First-principles data

a mean-field microkinetic model on RPBE//rev-vdW-DF2 (worse than guessing on published processes) gives thermal (plasma-free) ALD of Mo on Mo(110), MoO2Cl2 + HCOOH chemistry (doses: 10 Pa for 2 s then 100 Pa for 10 s, with 5 s purges) (remark: this model missed its lab check; saturation is unsure, as dense layers rebuild the surface; no growth of Mo; that may be false, as this functional puts deposition too far uphill) a net Mo deposition per ALD cycle at 100 °C of 0.00 atoms/nm², a net Mo deposition per ALD cycle at 200 °C of 0.00 atoms/nm², a net Mo deposition per ALD cycle at 300 °C of 0.00 atoms/nm² and a net Mo deposition per ALD cycle at 400 °C of 0.00 atoms/nm².